Computed values

## amorphous Ta2O5 with 4.7 OH groups/nm², Mo atom (bonded to 2 O and 2 Cl, and to 2 O of the surface) of intact adsorbed MoO2Cl2, 0.79 nm⁻² coverage
r2SCAN+rVV10 results
remark: one small patch, and a learned potential made the glass; the surface is metastable, as it has a lower form
minimum Mo–O bond length: 1.66 Å
maximum Mo–O bond length: 1.77 Å
minimum Mo–Cl bond length: 2.36 Å
maximum Mo–Cl bond length: 2.42 Å
shortest adsorbate–surface Mo–O distance: 2.05 Å
length of the longest bond from molybdenum to surface oxygen: 2.39 Å

## second transition state in the aqueous cleavage of the Si-O bond of SiF3-OZr(OH)3 (a cluster model of a silicate of Zr) by water (helped by H3PO4), 3 further explicit waters, etchant at 1 mol/L, associative path; at this point: H transfer
ωB97M-V/SMD//B3LYP-D4 results
Wiberg bond index (WBI) for the Si-O bond to the departing group: 0.67
central Si atomic charge (IAO): 1.99 e
IAO charge q(O) of the leaving atom: -0.91 e